First-principles data

| Formula | Symmetry | Theory | Frequency increase Δω of the highest Raman mode on a linear contraction of 1% [1/cm] |
|---|---|---|---|
| PtZnGe | F-43m | r2SCAN | 12.97 |
| LaPt2Ge2 | P21/c | r2SCAN | 13.29 |
| BaPt5Ge2 | Immm | r2SCAN | 13.7 |
| RuSi4P4 | P1 | r2SCAN | 15.5 |
| Er3Cu4Ge4 | Immm | r2SCAN | 11.1 |
| NiIr3Si2 | P21/m | r2SCAN | 15.0 |
| HoCoGe | Pnma | r2SCAN | 12.4 |
| AgMg2InSe4 | Cm | r²SCAN+rVV10 | 12.7 |
| stannite-type Cu2CdSiTe4 | - | r²SCAN+rVV10 | 13.4 |
| YAl2Ge2 | P-3m1 | r2SCAN | 13.9 |
| Sc2Rh3Ge5 | C2/c | PBEsol | 18.0 |
| GaGe2As | I-42d | r²SCAN+rVV10 | 9.52 |
| ThCr2Si2-type SrCo2Si2 | - | r2SCAN | 6.41 |
| Co3GaGe2 | P6/mmm | r2SCAN | 7.89 |
| MoGaGe | Fdd2 | r2SCAN | 15.2 |
| beta-SrSi2 | - | r2SCAN | 20.7 |
| CuCd2InS4 | I-42m | PBEsol | 13.8 |
| TaFeGe | Pnma | r2SCAN | 15.2 |